DFT results

## RaAgSF (P4/nmm, tetragonal), (1 0 0) surface plane, 4.3 Å thin film
TASK results
calculated minimum direct band gap: 2.466 eV

## ScHfCu (I4mm, tetragonal), (1 1 0) surface plane, 4.4 Å thin film
r2SCAN meta-GGA results
near-Fermi-level density of states (DOS, window half-width ≈ 0.2 eV): 0.833 states/eV per atom

## V2In (I4/mmm, tetragonal), (1 1 0) surface plane, 11.2 Å thin film
HSE06 hybrid DFT results
electron work function: 4.53 eV

## scandium(III) sulfide (Fddd, orthorhombic), Pt on the Sc site (Pt_{Sc}) (site 1 of 2), sublattice concentration 1/16
r2SCAN+D3(BJ) results
calculated E_LUMO − E_HOMO: 0.229 eV